Computed values

## HfWSi2C4 (P3m1)
PBEsol results
near-Fermi-level density of states (DOS, window half-width ≈ 0.2 eV): 0.325 states/eV per atom

## CaYRh2(110) surface (P4/mmm), 7.1 Å thick film
PBEsol results
near-Fermi-level density of states (DOS, window half-width ≈ 0.2 eV): 0.704 states/eV per atom